Computed values

According to r2SCAN+SOC, the (100) surface of Y4SiSe3 (space group I4/mmm) (5.7 Å film) has a work function of 2.99 eV. According to r2SCAN+SOC, the (10-10) facet of Ta₂C (tantalum carbide) (space group P-31m, no. 162) (t_film = 17.1 Å) has a work function of 3.51 eV. At the r2SCAN+rVV10+SOC level, a sheet of WSnS4 (space group Pmmn) (2 layers) shows a work function of 6.06 eV. According to r2SCAN, the (110) facet of Sc-Zr-Ir-Ag compound ScZrIrAg (space group F-43m, no. 216) (t_film = 9.3 Å) has a work function of 3.88 eV. According to r2SCAN+SOC, the (110) facet of Ta-Nb-Mo compound TaNb₂Mo₃ (space group P4/mmm, no. 123) (t_film = 6.8 Å) has a work function of 4.65 eV. At the r2SCAN+rVV10 level, arsenic substituting for sulfur (site 2 of 3) in a sheet of ordered W₀.₅Mo₀.₅S₁.₅Se₀.₅ (8.33% As-doped) (remark: doubtful) shows a work function of 5.66 eV. At the r2SCAN level, a (11-20) film of IrCo2Ni (about 8 Å thick) shows a work function of 4.54 eV. According to HSE06, a (110) slab of Sr-Ca compound Sr₄Ca₃ (parent-cubic {110} orientation, thickness of about 10 Å, with replacement of the outermost calcium by scandium) has a work function of 2.66 eV.